Calculated properties

transition-state theory on optB88-vdW//r²SCAN+rVV10 (no better than guessing on published processes) gives the initial uptake of HfI4 after the inhibitor acetic acid (100 Pa; a layer with a one-molecule gap in each cell wherever it stays) on bare W(110) versus amorphous Si3N4 with 4.3 NH2 and 4.3 NH per nm² (precursor at 10 Pa) (remark: r2SCAN+rVV10 missed its lab check on sticking probabilities; first steps on ideal surfaces, not a film's selectivity; one patch of a glass that a learned potential made; the limits are for a further step that takes 1 s or no time; the slab has a lower form; this approach missed its lab check on selectivity; uptake on Si3N4 is rough; uptake on W(110) is rough) a lower limit of log10 of the uptake rate on W(110) over that on Si3N4 (150 °C) of -30.3, a lower limit of log10 of the uptake rate on W(110) over that on Si3N4 (250 °C) of -27.9, a lower limit of log10 of the uptake rate on W(110) over that on Si3N4 (350 °C) of -22.4, a upper limit of log10 of the uptake rate on W(110) over that on Si3N4 (150 °C) of -18.9, a upper limit of log10 of the uptake rate on W(110) over that on Si3N4 (250 °C) of -12.7 and a upper limit of log10 of the uptake rate on W(110) over that on Si3N4 (350 °C) of -10.7.